Relaxed structures from a DFT study of C at the coincidence interface of Cu(111) with two sheets of 2H-MoS2

They can include metastable forms and reference structures, such as a clean host or a free molecule. Learned potentials proposed many of the starting structures, and made any amorphous part.

A slab (CCu114Mo24S48), relaxed in r2SCAN+rVV10 with the first 31 atoms held:
187
Lattice="-10.0695 4.3602 0 1.2587 -10.9005 0 0 0 34.94" pbc="T T F"
S -2.632 -4.004 15.807
S -2.005 -9.453 15.914
S -7.037 -7.276 15.914
S -3.888 -6.866 15.863
S -0.783 -6.52 15.862
S -8.925 -4.73 15.922
S -5.735 -4.347 15.862
S -7.665 -1.822 15.914
S -4.483 -1.485 15.863
S -1.377 -1.145 15.862
S -9.595 0.7 15.863
S -6.408 1.083 15.93
Cu -3.868 -6.247 18.131
Cu -1.297 -6.195 18.132
Cu -5.197 -4.064 18.132
Cu -2.632 -4.004 18.092
Cu -0.071 -3.953 18.131
Cu -3.956 -1.811 18.131
Cu -1.401 -1.752 18.132
Cu -2.593 -8.385 18.217
Cu -6.429 -6.229 18.224
Cu -8.876 -1.819 18.224
Cu -6.445 -1.847 18.217
Cu -7.65 0.378 18.24
Cu -5.176 0.36 18.24
Cu -2.66 0.397 18.224
Cu -6.398 2.511 18.24
Cu -8.927 2.581 18.217
Cu 1.121 -10.511 18.276
Cu -0.075 -8.361 18.276
Cu -7.684 -4.04 18.276
S -3.678 -8.733 6.511
S -0.531 -8.37 6.511
S -8.713 -6.554 6.511
S -5.566 -6.19 6.511
S -2.419 -5.827 6.512
S -7.454 -3.647 6.511
S -4.307 -3.283 6.512
S -1.161 -2.92 6.512
S -9.342 -1.103 6.511
S -6.195 -0.74 6.511
S -3.048 -0.377 6.511
S -8.083 1.803 6.511
Mo -1.999 -9.46 8.068
Mo -7.034 -7.28 8.068
Mo -3.888 -6.917 8.068
Mo -0.741 -6.554 8.068
Mo -8.922 -4.737 8.068
Mo -5.776 -4.374 8.068
Mo -2.629 -4.01 8.069
Mo -7.664 -1.83 8.068
Mo -4.517 -1.466 8.068
Mo -1.37 -1.103 8.069
Mo -9.551 0.713 8.069
Mo -6.405 1.077 8.068
S -3.678 -8.734 9.626
S -0.531 -8.371 9.626
S -8.712 -6.553 9.626
S -5.566 -6.19 9.626
S -2.419 -5.828 9.627
S -7.455 -3.647 9.626
S -4.308 -3.283 9.627
S -1.16 -2.919 9.627
S -9.341 -1.104 9.626
S -6.196 -0.739 9.626
S -3.048 -0.376 9.626
S -8.083 1.804 9.626
S -3.911 -6.929 12.729
S -0.73 -6.565 12.731
S -5.8 -4.371 12.731
S -2.632 -4.005 12.681
S -4.525 -1.434 12.729
S -1.365 -1.077 12.73
S -9.529 0.71 12.729
S -2.006 -9.441 12.759
S -7.047 -7.285 12.76
S -8.925 -4.731 12.772
S -7.653 -1.828 12.759
S -6.408 1.083 12.766
Mo -3.687 -8.723 14.317
Mo -0.538 -8.362 14.322
Mo -8.716 -6.553 14.322
Mo -5.572 -6.182 14.295
Mo -2.429 -5.817 14.251
Mo -7.452 -3.639 14.322
Mo -4.303 -3.274 14.251
Mo -1.164 -2.923 14.25
Mo -9.345 -1.102 14.295
Mo -6.191 -0.731 14.316
Mo -3.046 -0.369 14.294
Mo -8.087 1.802 14.316
Cu -1.371 -4.72 20.147
Cu -5.134 -6.907 20.229
Cu -2.611 -6.904 20.197
Cu -0.109 -6.899 20.248
Cu -3.887 -4.739 20.151
Cu -5.158 -2.574 20.2
Cu -2.647 -2.552 20.151
Cu -0.135 -2.534 20.193
Cu -8.937 -0.357 20.227
Cu -3.899 -0.386 20.235
Cu -1.392 -0.371 20.246
Cu -1.367 -9.092 20.279
Cu -7.673 -6.902 20.275
Cu -8.929 -4.732 20.316
Cu -6.405 -4.744 20.25
Cu -7.673 -2.557 20.276
Cu -6.415 -0.381 20.257
Cu -7.674 1.823 20.254
Cu -5.136 1.809 20.258
Cu -2.634 -5.455 22.23
Cu -3.891 -3.285 22.236
Cu -1.381 -3.283 22.229
Cu -0.121 -9.842 22.318
Cu -3.886 -7.64 22.283
Cu -1.387 -7.644 22.29
Cu -7.661 -5.461 22.316
Cu -5.138 -5.454 22.269
Cu -0.132 -5.449 22.261
Cu -8.941 -3.276 22.311
Cu -6.411 -3.276 22.293
Cu -7.683 -1.087 22.294
Cu -5.159 -1.111 22.285
Cu -2.635 -1.122 22.273
Cu -0.116 -1.109 22.284
Cu -8.934 1.089 22.273
Cu -6.411 1.081 22.299
Cu -3.897 1.06 22.308
Cu -7.655 3.265 22.295
Cu -0.132 -8.39 24.339
Cu -6.399 -6.186 24.34
Cu -3.883 -6.183 24.316
Cu -1.385 -6.192 24.315
Cu -7.677 -4.011 24.346
Cu -5.153 -3.998 24.325
Cu -2.631 -4.005 24.297
Cu -0.122 -4.006 24.311
Cu -8.941 -1.828 24.326
Cu -6.428 -1.815 24.35
Cu -3.901 -1.833 24.326
Cu -1.371 -1.84 24.329
Cu -8.924 2.534 24.345
Cu 1.145 -10.568 24.355
Cu -2.65 -8.389 24.355
Cu -5.166 0.344 24.365
Cu -2.634 0.322 24.363
Cu -7.679 0.367 24.359
Cu -6.413 2.53 24.366
Cu -0.134 -6.964 26.346
Cu -3.868 -4.703 26.347
Cu -1.392 -9.14 26.395
Cu -7.652 -6.9 26.394
Cu -5.116 -6.881 26.37
Cu -2.624 -6.93 26.374
Cu -8.943 -4.758 26.38
Cu -6.402 -4.726 26.38
Cu -1.375 -4.745 26.357
Cu -7.687 -2.573 26.377
Cu -0.125 -2.578 26.378
Cu -5.172 -2.532 26.38
Cu -2.642 -2.543 26.359
Cu -8.955 -0.417 26.359
Cu -3.908 -0.383 26.403
Cu -1.339 -0.417 26.428
Cu -6.452 -0.347 26.434
Cu -7.719 1.832 26.442
Cu -5.197 1.791 26.441
Cu -0.093 -9.881 28.428
Cu -1.405 -7.754 28.417
Cu -3.84 -7.616 28.424
Cu -0.248 -5.655 28.387
Cu -2.658 -5.463 28.401
Cu -7.676 -5.38 28.416
Cu -5.068 -5.26 28.399
Cu -8.96 -3.317 28.413
Cu -1.47 -3.31 28.393
Cu -6.423 -3.237 28.422
Cu -3.9 -3.171 28.406
Cu -7.708 -1.175 28.423
Cu -2.596 -1.086 28.425
Cu -5.203 -1.048 28.438
Cu -3.954 1.048 28.442
Cu -6.204 -7.258 28.497
Cu 0.103 -1.235 28.521
Cu -9.183 0.704 28.49
Cu -6.609 1.175 28.582
C -8.284 2.149 29.016

A slab (CCu114Mo24S48), relaxed in r2SCAN+rVV10 with the first 31 atoms held:
187
Lattice="-10.0695 4.3602 0 1.2587 -10.9005 0 0 0 34.94" pbc="T T F"
S -2.632 -4.004 15.807
S -2.005 -9.453 15.914
S -7.037 -7.276 15.914
S -3.888 -6.866 15.863
S -0.783 -6.52 15.862
S -8.925 -4.73 15.922
S -5.735 -4.347 15.862
S -7.665 -1.822 15.914
S -4.483 -1.485 15.863
S -1.377 -1.145 15.862
S -9.595 0.7 15.863
S -6.408 1.083 15.93
Cu -3.868 -6.247 18.131
Cu -1.297 -6.195 18.132
Cu -5.197 -4.064 18.132
Cu -2.632 -4.004 18.092
Cu -0.071 -3.953 18.131
Cu -3.956 -1.811 18.131
Cu -1.401 -1.752 18.132
Cu -2.593 -8.385 18.217
Cu -6.429 -6.229 18.224
Cu -8.876 -1.819 18.224
Cu -6.445 -1.847 18.217
Cu -7.65 0.378 18.24
Cu -5.176 0.36 18.24
Cu -2.66 0.397 18.224
Cu -6.398 2.511 18.24
Cu -8.927 2.581 18.217
Cu 1.121 -10.511 18.276
Cu -0.075 -8.361 18.276
Cu -7.684 -4.04 18.276
S -3.679 -8.737 6.511
S -0.532 -8.373 6.511
S -8.713 -6.557 6.51
S -5.566 -6.193 6.511
S -2.42 -5.83 6.512
S -7.454 -3.65 6.511
S -4.308 -3.287 6.511
S -1.161 -2.924 6.512
S -9.343 -1.107 6.511
S -6.196 -0.743 6.511
S -3.049 -0.38 6.511
S -8.084 1.8 6.511
Mo -2 -9.464 8.068
Mo -7.035 -7.283 8.068
Mo -3.889 -6.92 8.068
Mo -0.741 -6.557 8.068
Mo -8.923 -4.74 8.067
Mo -5.777 -4.377 8.068
Mo -2.63 -4.013 8.069
Mo -7.664 -1.833 8.068
Mo -4.518 -1.47 8.068
Mo -1.371 -1.106 8.068
Mo -9.552 0.71 8.068
Mo -6.406 1.074 8.067
S -3.679 -8.738 9.626
S -0.532 -8.374 9.626
S -8.713 -6.556 9.626
S -5.567 -6.194 9.626
S -2.42 -5.831 9.626
S -7.455 -3.65 9.626
S -4.309 -3.286 9.626
S -1.16 -2.923 9.626
S -9.342 -1.107 9.626
S -6.196 -0.743 9.626
S -3.049 -0.379 9.626
S -8.083 1.801 9.626
S -3.911 -6.929 12.729
S -0.731 -6.565 12.731
S -5.8 -4.371 12.731
S -2.632 -4.005 12.681
S -4.524 -1.435 12.729
S -1.365 -1.077 12.731
S -9.53 0.71 12.729
S -2.006 -9.441 12.759
S -7.047 -7.285 12.76
S -8.925 -4.731 12.773
S -7.653 -1.828 12.759
S -6.408 1.082 12.766
Mo -3.686 -8.723 14.317
Mo -0.538 -8.362 14.322
Mo -8.715 -6.553 14.322
Mo -5.572 -6.181 14.294
Mo -2.43 -5.816 14.25
Mo -7.452 -3.638 14.322
Mo -4.302 -3.274 14.251
Mo -1.164 -2.923 14.251
Mo -9.345 -1.102 14.294
Mo -6.191 -0.732 14.316
Mo -3.047 -0.369 14.295
Mo -8.087 1.802 14.317
Cu -5.133 -6.908 20.232
Cu -2.609 -6.904 20.196
Cu -0.105 -6.901 20.249
Cu -6.401 -4.748 20.248
Cu -3.883 -4.741 20.154
Cu -1.369 -4.724 20.154
Cu -5.155 -2.578 20.196
Cu -2.646 -2.554 20.151
Cu -0.135 -2.535 20.198
Cu -8.937 -0.359 20.228
Cu -3.899 -0.387 20.227
Cu -1.394 -0.371 20.25
Cu -1.368 -9.091 20.277
Cu -7.675 -6.902 20.277
Cu -8.926 -4.733 20.317
Cu -7.67 -2.562 20.275
Cu -6.415 -0.385 20.252
Cu -7.677 1.821 20.252
Cu -5.138 1.81 20.253
Cu -2.631 -5.458 22.239
Cu -3.891 -3.289 22.24
Cu -1.386 -3.285 22.235
Cu -0.123 -9.834 22.315
Cu -3.881 -7.641 22.276
Cu -1.379 -7.641 22.289
Cu -7.658 -5.458 22.321
Cu -5.137 -5.455 22.274
Cu -0.127 -5.455 22.272
Cu -8.935 -3.276 22.319
Cu -6.407 -3.283 22.289
Cu -7.682 -1.097 22.291
Cu -5.157 -1.118 22.275
Cu -2.644 -1.122 22.273
Cu -0.121 -1.107 22.288
Cu -8.937 1.083 22.277
Cu -6.413 1.074 22.288
Cu -3.898 1.059 22.295
Cu -7.657 3.264 22.289
Cu 1.145 -10.557 24.349
Cu -2.637 -8.385 24.336
Cu -6.399 -6.193 24.343
Cu -3.889 -6.195 24.325
Cu -1.383 -6.195 24.328
Cu -5.152 -4.009 24.337
Cu -2.642 -4.016 24.312
Cu -0.128 -4.012 24.321
Cu -6.42 -1.834 24.339
Cu -3.906 -1.843 24.333
Cu -1.382 -1.844 24.323
Cu -7.675 0.344 24.345
Cu -5.163 0.331 24.345
Cu -2.642 0.331 24.342
Cu -8.924 2.526 24.333
Cu -6.407 2.52 24.335
Cu -0.121 -8.377 24.352
Cu -7.667 -4.006 24.363
Cu -8.934 -1.829 24.353
Cu -1.372 -9.108 26.38
Cu -7.666 -6.934 26.378
Cu -5.149 -6.942 26.375
Cu -2.638 -6.933 26.373
Cu -0.12 -6.921 26.39
Cu -6.41 -4.752 26.395
Cu -8.925 -4.742 26.396
Cu -3.904 -4.749 26.375
Cu -1.395 -4.741 26.363
Cu -7.669 -2.559 26.411
Cu -5.169 -2.562 26.4
Cu -2.65 -2.565 26.373
Cu -0.129 -2.561 26.367
Cu -8.945 -0.377 26.387
Cu -6.419 -0.398 26.406
Cu -3.898 -0.391 26.392
Cu -1.373 -0.386 26.373
Cu -7.669 1.785 26.389
Cu -5.153 1.78 26.389
Cu -0.113 -9.829 28.419
Cu -3.89 -7.669 28.416
Cu -1.38 -7.649 28.416
Cu -7.677 -5.515 28.418
Cu -5.147 -5.52 28.412
Cu -2.652 -5.482 28.408
Cu -0.171 -5.458 28.408
Cu -8.944 -3.298 28.441
Cu -3.886 -3.309 28.422
Cu -1.396 -3.29 28.406
Cu -2.603 -1.104 28.406
Cu -0.123 -1.113 28.415
Cu -8.972 1.098 28.412
Cu -6.415 1.072 28.439
Cu -3.868 1.083 28.414
Cu -7.668 3.231 28.417
Cu -6.41 -3.405 28.503
Cu -5.066 -1.074 28.503
Cu -7.788 -1.049 28.491
C -6.443 -1.834 29.433

A slab (CCu114Mo24S48), relaxed in r2SCAN+rVV10 with the first 31 atoms held:
187
Lattice="-10.0695 4.3602 0 1.2587 -10.9005 0 0 0 34.94" pbc="T T F"
S -2.632 -4.004 15.807
S -2.005 -9.453 15.914
S -7.037 -7.276 15.914
S -3.888 -6.866 15.863
S -0.783 -6.52 15.862
S -8.925 -4.73 15.922
S -5.735 -4.347 15.862
S -7.665 -1.822 15.914
S -4.483 -1.485 15.863
S -1.377 -1.145 15.862
S -9.595 0.7 15.863
S -6.408 1.083 15.93
Cu -3.868 -6.247 18.131
Cu -1.297 -6.195 18.132
Cu -5.197 -4.064 18.132
Cu -2.632 -4.004 18.092
Cu -0.071 -3.953 18.131
Cu -3.956 -1.811 18.131
Cu -1.401 -1.752 18.132
Cu -2.593 -8.385 18.217
Cu -6.429 -6.229 18.224
Cu -8.876 -1.819 18.224
Cu -6.445 -1.847 18.217
Cu -7.65 0.378 18.24
Cu -5.176 0.36 18.24
Cu -2.66 0.397 18.224
Cu -6.398 2.511 18.24
Cu -8.927 2.581 18.217
Cu 1.121 -10.511 18.276
Cu -0.075 -8.361 18.276
Cu -7.684 -4.04 18.276
S -3.63 -8.75 6.303
S -0.555 -8.394 6.302
S -3.044 -0.332 6.307
C -1.99 -9.458 6.387
S -8.692 -6.559 6.487
S -5.538 -6.208 6.47
S -2.411 -5.814 6.489
S -7.469 -3.654 6.469
S -4.291 -3.258 6.471
S -1.163 -2.897 6.471
S -9.347 -1.125 6.47
S -6.196 -0.748 6.487
S -8.048 1.802 6.469
Mo -7.01 -7.286 8.031
Mo -3.871 -6.931 8.044
Mo -0.736 -6.57 8.044
Mo -8.93 -4.737 8.043
Mo -5.767 -4.373 8.015
Mo -2.622 -3.993 8.033
Mo -7.668 -1.84 8.03
Mo -4.501 -1.452 8.044
Mo -1.371 -1.091 8.044
Mo -9.542 0.714 8.015
Mo -6.38 1.08 8.043
Mo -1.99 -9.46 8.446
S -8.692 -6.557 9.589
S -5.553 -6.18 9.587
S -2.411 -5.816 9.59
S -7.44 -3.656 9.587
S -4.31 -3.284 9.588
S -1.139 -2.918 9.588
S -9.339 -1.095 9.587
S -6.196 -0.746 9.589
S -8.077 1.794 9.587
S -3.76 -8.695 9.71
S -0.442 -8.312 9.71
S -3.028 -0.475 9.71
S -3.91 -6.926 12.73
S -0.731 -6.563 12.732
S -5.8 -4.371 12.73
S -2.632 -4.005 12.68
S -4.527 -1.435 12.73
S -1.362 -1.077 12.732
S -9.529 0.71 12.728
S -2.006 -9.441 12.761
S -7.047 -7.285 12.758
S -8.924 -4.732 12.773
S -7.653 -1.828 12.758
S -6.409 1.081 12.767
Mo -3.687 -8.723 14.316
Mo -0.537 -8.361 14.322
Mo -8.714 -6.553 14.324
Mo -5.573 -6.182 14.295
Mo -2.429 -5.816 14.252
Mo -7.452 -3.638 14.322
Mo -4.302 -3.274 14.251
Mo -1.163 -2.923 14.251
Mo -9.345 -1.102 14.295
Mo -6.192 -0.732 14.318
Mo -3.047 -0.37 14.295
Mo -8.087 1.802 14.316
Cu -5.134 -6.909 20.229
Cu -2.609 -6.903 20.197
Cu -0.106 -6.898 20.249
Cu -6.402 -4.747 20.249
Cu -3.885 -4.742 20.153
Cu -1.37 -4.721 20.153
Cu -5.155 -2.578 20.197
Cu -2.646 -2.553 20.153
Cu -0.137 -2.534 20.197
Cu -8.937 -0.358 20.229
Cu -3.898 -0.387 20.229
Cu -1.392 -0.369 20.249
Cu -1.365 -9.089 20.275
Cu -7.675 -6.904 20.276
Cu -8.927 -4.731 20.318
Cu -7.671 -2.561 20.276
Cu -6.416 -0.384 20.253
Cu -7.677 1.822 20.253
Cu -5.137 1.81 20.253
Cu -2.632 -5.456 22.239
Cu -3.89 -3.29 22.24
Cu -1.384 -3.283 22.239
Cu -0.122 -9.834 22.318
Cu -3.881 -7.639 22.276
Cu -1.379 -7.639 22.289
Cu -7.659 -5.46 22.319
Cu -5.136 -5.458 22.272
Cu -0.13 -5.45 22.271
Cu -8.937 -3.274 22.319
Cu -6.407 -3.282 22.29
Cu -7.682 -1.095 22.292
Cu -5.156 -1.116 22.276
Cu -2.64 -1.12 22.27
Cu -0.12 -1.106 22.289
Cu -8.939 1.087 22.276
Cu -6.411 1.078 22.287
Cu -3.894 1.064 22.292
Cu -7.658 3.265 22.292
Cu -2.636 -8.383 24.339
Cu -6.401 -6.193 24.346
Cu -3.888 -6.194 24.327
Cu -1.383 -6.193 24.33
Cu -5.15 -4.014 24.33
Cu -2.637 -4.016 24.315
Cu -0.125 -4.01 24.327
Cu -8.94 -1.826 24.346
Cu -6.419 -1.834 24.339
Cu -3.898 -1.845 24.326
Cu -1.378 -1.842 24.33
Cu -5.158 0.337 24.338
Cu -2.64 0.331 24.345
Cu -7.676 0.35 24.338
Cu -8.925 2.528 24.339
Cu -6.406 2.525 24.338
Cu 1.144 -10.56 24.354
Cu -0.124 -8.379 24.354
Cu -7.672 -4.011 24.354
Cu -1.381 -9.113 26.391
Cu -7.668 -6.925 26.391
Cu -5.15 -6.927 26.386
Cu -2.637 -6.93 26.381
Cu -0.125 -6.925 26.388
Cu -8.932 -4.746 26.395
Cu -6.412 -4.744 26.388
Cu -3.896 -4.746 26.375
Cu -1.381 -4.744 26.375
Cu -7.678 -2.562 26.392
Cu -5.16 -2.566 26.382
Cu -2.64 -2.568 26.375
Cu -0.12 -2.563 26.381
Cu -8.936 -0.38 26.386
Cu -6.419 -0.385 26.387
Cu -3.901 -0.392 26.385
Cu -1.38 -0.39 26.388
Cu -7.671 1.797 26.387
Cu -5.155 1.789 26.387
Cu -0.124 -9.835 28.428
Cu -3.898 -7.654 28.424
Cu -1.384 -7.654 28.424
Cu -7.674 -5.472 28.429
Cu -5.155 -5.472 28.421
Cu -2.641 -5.473 28.416
Cu -0.127 -5.47 28.421
Cu -8.937 -3.291 28.429
Cu -6.418 -3.291 28.425
Cu -3.9 -3.293 28.416
Cu -1.384 -3.292 28.416
Cu -7.679 -1.11 28.426
Cu -5.161 -1.114 28.424
Cu -2.643 -1.116 28.421
Cu -0.123 -1.113 28.424
Cu -8.935 1.07 28.424
Cu -6.418 1.068 28.426
Cu -3.901 1.064 28.426
Cu -7.673 3.249 28.426

A slab (CCu113Mo24S48), relaxed in r2SCAN+rVV10 with the first 31 atoms held:
186
Lattice="-10.0695 4.3602 0 1.2587 -10.9005 0 0 0 34.94" pbc="T T F"
S -2.632 -4.004 15.807
S -2.005 -9.453 15.914
S -7.037 -7.276 15.914
S -3.888 -6.866 15.863
S -0.783 -6.52 15.862
S -8.925 -4.73 15.922
S -5.735 -4.347 15.862
S -7.665 -1.822 15.914
S -4.483 -1.485 15.863
S -1.377 -1.145 15.862
S -9.595 0.7 15.863
S -6.408 1.083 15.93
Cu -3.868 -6.247 18.131
Cu -1.297 -6.195 18.132
Cu -5.197 -4.064 18.132
Cu -2.632 -4.004 18.092
Cu -0.071 -3.953 18.131
Cu -3.956 -1.811 18.131
Cu -1.401 -1.752 18.132
Cu -2.593 -8.385 18.217
Cu -6.429 -6.229 18.224
Cu -8.876 -1.819 18.224
Cu -6.445 -1.847 18.217
Cu -7.65 0.378 18.24
Cu -5.176 0.36 18.24
Cu -2.66 0.397 18.224
Cu -6.398 2.511 18.24
Cu -8.927 2.581 18.217
Cu 1.121 -10.511 18.276
Cu -0.075 -8.361 18.276
Cu -7.684 -4.04 18.276
S -3.681 -8.728 6.511
S -0.534 -8.365 6.511
S -8.715 -6.548 6.511
S -5.569 -6.185 6.511
S -2.422 -5.821 6.512
S -7.457 -3.641 6.511
S -4.31 -3.278 6.512
S -1.163 -2.915 6.512
S -9.345 -1.098 6.511
S -6.198 -0.735 6.511
S -3.051 -0.371 6.511
S -8.086 1.809 6.511
Mo -2.002 -9.455 8.068
Mo -7.037 -7.275 8.068
Mo -3.891 -6.912 8.069
Mo -0.744 -6.548 8.069
Mo -8.925 -4.731 8.068
Mo -5.779 -4.368 8.068
Mo -2.632 -4.005 8.069
Mo -7.666 -1.825 8.068
Mo -4.52 -1.461 8.069
Mo -1.373 -1.098 8.068
Mo -9.554 0.719 8.069
Mo -6.408 1.082 8.068
S -3.681 -8.729 9.626
S -0.534 -8.366 9.626
S -8.715 -6.547 9.626
S -5.569 -6.185 9.626
S -2.422 -5.822 9.627
S -7.458 -3.641 9.626
S -4.311 -3.278 9.627
S -1.162 -2.914 9.627
S -9.344 -1.098 9.626
S -6.199 -0.734 9.626
S -3.051 -0.371 9.626
S -8.085 1.809 9.626
S -3.911 -6.928 12.729
S -0.73 -6.565 12.731
S -5.801 -4.371 12.731
S -2.632 -4.004 12.681
S -4.525 -1.434 12.729
S -1.365 -1.078 12.731
S -9.53 0.71 12.729
S -2.007 -9.441 12.759
S -7.047 -7.284 12.759
S -8.925 -4.731 12.773
S -7.653 -1.828 12.759
S -6.408 1.082 12.766
Mo -3.686 -8.723 14.317
Mo -0.539 -8.363 14.322
Mo -8.715 -6.553 14.322
Mo -5.573 -6.182 14.295
Mo -2.429 -5.816 14.251
Mo -7.452 -3.638 14.322
Mo -4.303 -3.274 14.251
Mo -1.164 -2.923 14.251
Mo -9.345 -1.102 14.295
Mo -6.192 -0.732 14.316
Mo -3.047 -0.368 14.294
Mo -8.088 1.803 14.316
Cu -5.132 -6.907 20.229
Cu -2.609 -6.904 20.202
Cu -6.4 -4.744 20.249
Cu -3.882 -4.739 20.155
Cu -1.369 -4.724 20.151
Cu -5.155 -2.577 20.202
Cu -2.646 -2.555 20.151
Cu -0.136 -2.535 20.191
Cu -8.937 -0.359 20.229
Cu -3.901 -0.386 20.228
Cu -1.393 -0.369 20.243
Cu -1.367 -9.089 20.274
Cu -7.673 -6.901 20.271
Cu -0.106 -6.9 20.252
Cu -8.926 -4.731 20.316
Cu -7.67 -2.562 20.279
Cu -6.417 -0.384 20.258
Cu -7.675 1.822 20.252
Cu -5.138 1.813 20.254
Cu -2.629 -5.454 22.243
Cu -3.889 -3.287 22.247
Cu -1.383 -3.289 22.23
Cu -0.124 -9.831 22.311
Cu -3.88 -7.637 22.287
Cu -1.378 -7.643 22.297
Cu -7.653 -5.456 22.312
Cu -5.13 -5.454 22.271
Cu -0.128 -5.455 22.272
Cu -8.937 -3.281 22.326
Cu -6.409 -3.285 22.3
Cu -7.681 -1.1 22.296
Cu -5.156 -1.116 22.283
Cu -2.641 -1.121 22.26
Cu -0.119 -1.108 22.274
Cu -8.938 1.085 22.268
Cu -6.412 1.079 22.291
Cu -3.899 1.065 22.292
Cu -7.654 3.267 22.287
Cu 1.156 -10.552 24.318
Cu -6.393 -6.182 24.337
Cu -3.88 -6.186 24.334
Cu -1.382 -6.19 24.329
Cu -5.154 -4.01 24.345
Cu -2.639 -4.006 24.321
Cu -0.123 -4.012 24.323
Cu -1.378 -1.851 24.302
Cu -8.942 -1.833 24.348
Cu -6.423 -1.836 24.347
Cu -3.899 -1.837 24.333
Cu -5.165 0.342 24.344
Cu -2.647 0.333 24.332
Cu -7.679 0.351 24.337
Cu -8.922 2.527 24.322
Cu -6.406 2.533 24.344
Cu -2.628 -8.388 24.355
Cu -0.127 -8.385 24.374
Cu -7.686 -4.018 24.377
Cu -1.341 -0.401 26.289
Cu -7.633 -6.934 26.355
Cu -5.143 -6.901 26.386
Cu -2.632 -6.925 26.384
Cu -0.134 -6.921 26.393
Cu -6.431 -4.738 26.409
Cu -3.893 -4.723 26.389
Cu -1.388 -4.732 26.372
Cu -7.689 -2.578 26.398
Cu -5.158 -2.556 26.392
Cu -0.104 -2.582 26.369
Cu -2.629 -2.528 26.39
Cu -8.933 -0.388 26.379
Cu -6.424 -0.389 26.392
Cu -3.905 -0.371 26.389
Cu -7.66 1.797 26.388
Cu -5.156 1.804 26.393
Cu -1.374 -9.13 26.46
Cu -8.987 -4.773 26.465
C 0.465 -10.414 27.982
Cu -3.903 -7.608 28.427
Cu -1.413 -7.588 28.421
Cu -0.123 -5.452 28.422
Cu -5.173 -5.434 28.429
Cu -2.653 -5.425 28.422
Cu -8.95 -3.251 28.428
Cu -6.408 -3.287 28.431
Cu -1.367 -3.268 28.412
Cu -3.857 -3.212 28.416
Cu -0.017 -1.205 28.447
Cu -7.648 -1.122 28.427
Cu -5.101 -1.083 28.425
Cu -2.459 -0.824 28.38
Cu -8.897 1.037 28.428
Cu -6.416 1.072 28.433
Cu -3.96 1.137 28.439
Cu -7.635 3.255 28.429
Cu -7.744 -5.481 28.457
